Computed values

Q: What does WC give for Ga2AlAsSb2 (010) [Imm2] (8.5-Å-thick slab)?
A: The electron affinity is 3.91 eV.

Task: estimate the HSE06@PBE result for InGaO3 (0001) [R-3] (19.1-Å-thick slab).
Answer: electron affinity 4.48 eV

Task: estimate the rev-vdW-DF2 result for a sheet of rucklidgeite (PbBi2Te4) [R-3m] (2 layers).
Answer: electron affinity 4.60 eV

Q: What does r²SCAN+rVV10 give for ordered Ga0.5Al0.5Sb (11-20) [P3m1] (4.4-Å-thick slab)?
A: The electron affinity is 3.81 eV.

Q: What does PBE give for In2AlN3 (100) [Cmc21] (15.4-Å-thick slab)?
A: The electron affinity is 4.41 eV.

As measured, ZrO2 (phase not stated) has an electron affinity of 2.5 eV.
Task: estimate the revPBE result for ZrO2 (100) [P42/nmc] (3.6-Å-thick slab).
Answer: electron affinity 2.55 eV

Q: What does r²SCAN+D3(BJ)-ATM give for Li2MgZrO4 (100) [I-4m2] (10.5-Å-thick slab)?
A: The electron affinity is 1.84 eV.

Task: estimate the PBE+D3(BJ) result for a sheet of Sb2Te3 [Pnma] (2 layers).
Answer: electron affinity 4.06 eV

Task: estimate the PBE+D3(BJ) result for a 2D sheet of B4N3P [R-3m] (5-layer) (remark: doubtful).
Answer: electron affinity 3.28 eV

Task: estimate the r2SCAN result for hexagonal diamond Sn (10-10) [P63/mmc] (hydrogen-terminated film, 12.0 Å thick).
Answer: electron affinity 4.00 eV

Q: What does PBE give for a sheet of Ga2SeS (remark: doubtful)?
A: The electron affinity is 4.17 eV.

Q: What does HSE06@PBE give for ordered CdS0.5Se0.5 (11-20) [R3m] (6.3-Å-thick slab)?
A: The electron affinity is 3.87 eV.